DFT results

We ran HSE06 on SbO2(OH) [P2_1/c, #14] (temperature: 300) and found that its c-axis lattice thermal conductivity at room temperature from the Boltzmann transport equation with HSE06 is 10.72 W/(m K).
When Rb2TiSi3O9 [P6_3/m, #176] (temperature: 300) is calculated with HSE06, the c-axis lattice thermal conductivity at room temperature from the Boltzmann transport equation with HSE06 is 3.25 W/(m K).
We ran HSE06 on the lutetium tantalum oxide LuTa3O9 [P2_1/m, #11] (temperature: 300) and found that its c-axis lattice thermal conductivity at room temperature from the Boltzmann transport equation with HSE06 is 4.14 W/(m K).
We ran HSE06+D3 on the calcium bismuth telluride CaBi2Te4 [R-3m, #166] (temperature: 300) and found that its c-axis lattice thermal conductivity at room temperature from the Boltzmann transport equation with HSE06 is 1.73 W/(m K).
We ran HSE06 on LaSc3Te6 [P21/m] (temperature: 300) and found that its c-axis lattice thermal conductivity at room temperature from the Boltzmann transport equation with HSE06 is 1.59 W/(m K).
When MgGa2SiN4 [Pmn2_1, #31] (temperature: 300) is calculated with HSE06, the c-axis lattice thermal conductivity at room temperature from the Boltzmann transport equation with HSE06 is 78.02 W/(m K).
We ran HSE06 on the scandium molybdenum oxide Sc2MoO6 [P321, #150] (temperature: 300) and found that its c-axis lattice thermal conductivity at room temperature from the Boltzmann transport equation with HSE06 is 2.76 W/(m K).
When ZrOSe [P2_13, #198] (temperature: 300) is calculated with HSE06, the c-axis lattice thermal conductivity at room temperature from the Boltzmann transport equation with HSE06 is 8.42 W/(m K).
When Al2Ge2O7 [C2/c, #15] (temperature: 300) is calculated with HSE06, the c-axis lattice thermal conductivity at room temperature from the Boltzmann transport equation with HSE06 is 12.38 W/(m K).
When Ag2SiP2 [I-42d, #122] (temperature: 300) is calculated with HSE06, the c-axis lattice thermal conductivity at room temperature from the Boltzmann transport equation with HSE06 is 1.07 W/(m K).
When LaYO2(O2) [Cm, #8] (temperature: 300) is calculated with HSE06, the c-axis lattice thermal conductivity at room temperature from the Boltzmann transport equation with HSE06 is 6.03 W/(m K).
When the magnesium cadmium telluride Mg2CdTe3 [Cmc2_1, #36] (temperature: 300) is calculated with HSE06, the c-axis lattice thermal conductivity at room temperature from the Boltzmann transport equation with HSE06 is 5.82 W/(m K).
We ran HSE06 on CsErCdTe3 [Cmcm] (temperature: 300) and found that its c-axis lattice thermal conductivity at room temperature from the Boltzmann transport equation with HSE06 is 0.61 W/(m K).
When MgHgZn2O4 [I-42m] (temperature: 300) is calculated with HSE06, the c-axis lattice thermal conductivity at room temperature from the Boltzmann transport equation with HSE06 is 4.66 W/(m K).
When the samarium indium sulfide SmInS3 [Pnma, #62] (temperature: 300) is calculated with HSE06, the c-axis lattice thermal conductivity at room temperature from the Boltzmann transport equation with HSE06 is 0.95 W/(m K).
When the ruthenium phosphide RuP4 [C222_1, #20] (temperature: 300) is calculated with HSE06, the c-axis lattice thermal conductivity at room temperature from the Boltzmann transport equation with HSE06 is 30.84 W/(m K).